## H interstitial near where HfO$_{2}$ meets the (110) face of GaAs, 1.7 Å into the amorphous HfO2 from interface 2, the lower (110) face of GaAs against HfO2, bonded to 1 O at charge +1, bonded to 1 Ga + 1 Hf at charge -1
HISS results
remark: one site in one model; its depth differs with its charge; the same calculation in HSE06 missed its lab check
transition level above valence band of GaAs (+1/-1): 1.09 eV

## Ga on As's site near the interface of Al2O3 on As-terminated GaAs(001), 6.5 Å into the GaAs from interface 2, the lower As-terminated (001) face of GaAs against Al2O3, at a site bonded to 4 Ga
r2SCAN results
remark: one site in one model; one charge is only metastable; not converged with the cell's size; the same calculation in HSE06 missed its lab check
transition level above valence band of GaAs (+1/0): -0.59 eV

## an As vacancy near the interface of pseudomorphic In0.5Ga0.5P on GaAs(001), 4.9 Å into the GaAs from interface 1, at a site bonded to 4 Ga
HISS results
remark: one site in one model; a metastable level in HSE06; the same calculation in HSE06 missed its lab check
transition level above valence band of GaAs (+3/+2): 0.25 eV
transition level above valence band of GaAs (+2/+1): 0.05 eV
transition level above valence band of GaAs (+1/0): 1.00 eV
transition level above valence band of GaAs (0/-1): 0.96 eV

## interstitial H in the near-interface region of a pseudomorphic Al$_{0.25}$Ga$_{0.75}$As/GaAs(001) heterostructure, 0.1 Å into the GaAs from interface 1, bonded to 1 As + 1 Ga at charge +1, bonded to 1 Ga at charge -1
HSE06 results
remark: one site in one model; a metastable level; this method missed its lab check
transition level above valence band of GaAs (+1/0): 1.22 eV
transition level below conduction band of GaAs (+1/0): 0.03 eV
transition level above valence band of Al0.25Ga0.75As (+1/0): 1.35 eV
transition level below conduction band of Al0.25Ga0.75As (+1/0): 0.22 eV
transition level above valence band of GaAs (0/-1): 0.38 eV
transition level below conduction band of GaAs (0/-1): 0.87 eV